Calculated properties

r2SCAN predicts that Cu2 Ge2 H2 La1 Y1 [P-3m1, #164] has an energy of formation of -0.65 eV per atom.
r2SCAN predicts that C4 Fe1 Gd2 Mn1 [Pmc21, #26] has an energy of formation of 0.02 eV per atom.
r2SCAN gives Ca1 Cu1 O3 Sr1 [Imm2, #44] an energy of formation of -2.35 eV per atom.
r2SCAN gives Au2 Sn2 Sr1 [P4/nmm, #129] an energy of formation of -0.59 eV per atom.
r2SCAN predicts that B4 Co3 Ni1 [Pmm2, #25] has an energy of formation of -0.26 eV per atom.
r2SCAN predicts that Zr2Be2S [P-6m2] has an energy of formation of -0.89 eV per atom.
r²SCAN+rVV10 gives C2 Na2 Pd1 [P-3m1, #164] an energy of formation of 0.00 eV per atom.
r2SCAN gives C2 Cl1 Cs1 N2 Ni1 [I4/mmm, #139] an energy of formation of -0.50 eV per atom.
r²SCAN+rVV10 predicts that Ba2 H2 O1 [P-3m1, #164] has an energy of formation of -1.45 eV per atom.
r2SCAN gives As4 Ca1 Co4 Cs1 [P4/mmm, #123] an energy of formation of -0.47 eV per atom.
r²SCAN+rVV10 gives F5 Li2 Mn1 [P-1, #2] an energy of formation of -3.00 eV per atom.
r²SCAN+U gives Ge1 Hg2 O4 [I41/a, #88] an energy of formation of -1.05 eV per atom.
r2SCAN predicts that Al2 B4 Ca2 O11 [C2/c, #15] has an energy of formation of -2.96 eV per atom.
r2SCAN gives Ca2 Li2 O4 Sr1 [R-3m, #166] an energy of formation of -2.71 eV per atom.
r2SCAN gives cubic perovskite RbBeH3 an energy of formation of 0.07 eV per atom.
r2SCAN gives In2 Li3 Rh1 [Cmmm, #65] an energy of formation of -0.31 eV per atom.
HSE06+D3 gives ordered Br0.5Cl0.5O2 [P21, #4] an energy of formation of 0.23 eV per atom.
r2SCAN predicts that Pd2 S6 Te1 V3 [P-62m, #189] has an energy of formation of -0.83 eV per atom.
r²SCAN+rVV10 predicts that VWO4 [C2/m] has an energy of formation of -2.49 eV per atom.
r2SCAN gives Ca1 Ru2 Zn3 [P6/mmm, #191] an energy of formation of -0.13 eV per atom.
r2SCAN gives Er4 O9 Sc2 [C2/m, #12] an energy of formation of -3.91 eV per atom.
LAK predicts that Mg1 P2 Sr2 [Ibam, #72] has an energy of formation of -1.16 eV per atom.
r²SCAN+rVV10 predicts that Au1 O5 Te1 Tl3 [P-1, #2] has an energy of formation of -0.85 eV per atom.
PBE predicts that Ga2 Hf1 Zn2 [Cmmm, #65] has an energy of formation of -0.29 eV per atom.
r2SCAN gives Ir7 Y2 [R-3m, #166] an energy of formation of -0.55 eV per atom.
r2SCAN predicts that In4 Nb1 S2 [P3m1, #156] has an energy of formation of -0.58 eV per atom.
r²SCAN+U gives LiMgCrF6 [P42nm] an energy of formation of -3.37 eV per atom.
r²SCAN+rVV10 predicts that vanadyl phosphate [P-1, #2] has an energy of formation of -2.46 eV per atom. Measurements on VO(PO4) (phase not stated) find a formation enthalpy of -1658.5 kJ/mol (298 K).
r2SCAN predicts that YAgS2 [P212121] has an energy of formation of -1.56 eV per atom.
r2SCAN gives NaLiMnS2 [P3m1] an energy of formation of -1.33 eV per atom.
PBE predicts that Co4 Fe3 Si1 [Im-3m, #229] has an energy of formation of -0.19 eV per atom.
r2SCAN gives Cr4 F13 Tl3 [I4/mmm, #139] an energy of formation of -2.57 eV per atom.